DFT results

Crystal	Space group	Case	Theory	Remark	Magnetic moment [μB/atom]
Co7In	Fm-3m	-	PBEsol	-	1.30
Fe2Ga2Ge	P-3m1	-	r²SCAN+rVV10	not the ground state	0.85
HfVSe2Te2	P-6m2	with the lattice vectors of HfMoSe2Te2	BEEF-vdW	-	0.18
SrMoF6	P312	+1.6% biaxial strain parallel to (11-20)	BLYP	-	0.25
MnRh2Al3	P4/mmm	-1.5% biaxial strain in the (001) plane	optB88-vdW	-	0.38
RhCu2	Fd-3m	-	optPBE-vdW	-	0.18
TiV3O6	R3	-	r²SCAN+rVV10	-	0.70
TiMnRu2	P4/mmm	-	r²SCAN-L	-	0.81
ZrVBr6	P-31m	-	PBEsol+SOC	-	0.00
cerium oxyselenide	P-3m1	with the lattice vectors of Ce2O2S	SOGGA	-	0.36
Fe3Al2Sn	P-3m1	-	LDA (VWN)	-	0.16
Hf3VC2N2	P4mm	-	SCAN	doubtful: the run may have ended in a false, metastable or unconverged electronic or spin state	0.00